First-principles data

Task: estimate the harmonic transition-state theory on optB88-vdW//rev-vdW-DF2 result for the elementary step C₂H₄* → CH₂CH* + H* at the N/Ti-terminated (100) surface of TiN (remark: the same calculation in rev-vdW-DF2 missed its lab check on barriers).
Answer: log10 of the forward rate constant in s⁻¹ (200 °C) -1.7, log10 of the forward rate constant in s⁻¹ (300 °C) 0.7, log10 of the forward rate constant in s⁻¹ (400 °C) 2.5, log10 of the backward rate constant in s⁻¹ (300 °C, per site at unit coverages) 7.3 and log10 of the reaction probability per collision from the gas (300 °C) -10.6

Task: estimate the harmonic transition-state theory on rev-vdW-DF2 result for cleavage of hydrogen from surface-bound CH₃N(CH₃)CHCH(CH₃)O, with CH₃N(CH₂)CHCH(CH₃)O and H both staying adsorbed, on NiSi₂(111) terminated by silicon (remark: this method missed its lab check on barriers; no saddle was found on the path).
Answer: log10 of the forward rate constant in s⁻¹ (200 °C) 5.1, log10 of the forward rate constant in s⁻¹ (300 °C) 6.5, log10 of the forward rate constant in s⁻¹ (400 °C) 7.5 and log10 of the backward rate constant in s⁻¹ (300 °C, per site at unit coverages) 4.1

Q: What does harmonic transition-state theory on optB88-vdW//rev-vdW-DF2 give for the reaction Co(CH2CHCH2)(CO)2* → Co(CH2CHCH2)(CO)* + CO* on Co/Si-terminated CoSi(100) (remark: the same calculation in rev-vdW-DF2 missed its lab check on barriers; the barrier may be too low, as DFT didn't follow the whole path)?
A: The log10 of the forward rate constant in s⁻¹ (200 °C) is 10.5, the log10 of the forward rate constant in s⁻¹ (300 °C) is 10.9, the log10 of the forward rate constant in s⁻¹ (400 °C) is 11.2 and the log10 of the backward rate constant in s⁻¹ (300 °C, per site at unit coverages) is 6.0.

Q: What does harmonic transition-state theory on RPBE//rev-vdW-DF2 give for the dissociation of adsorbed SiH₂I into adsorbed SiHI and H on Mo(110)?
A: The log10 of the forward rate constant in s⁻¹ (200 °C) is 12.8, the log10 of the forward rate constant in s⁻¹ (300 °C) is 12.9, the log10 of the forward rate constant in s⁻¹ (400 °C) is 13.0 and the log10 of the backward rate constant in s⁻¹ (300 °C, per site at unit coverages) is 8.2.